Q: What does PBEsol on r2SCAN+rVV10 geometries give for a suspended 10-cation-layer-thick TiO₂ membrane cut parallel to the (112) plane of anatase (I41/amd) (nothing adsorbed on either face) (remark: not checked against measurements; these methods wrongly put other TiO2 phases below rutile)?
A: The relative energy with respect to the bulk rutile phase (P42/mnm) is 96.5 meV per cation and the energy of the bulk counterpart above bulk rutile (P42/mnm) is -63.4 meV per cation.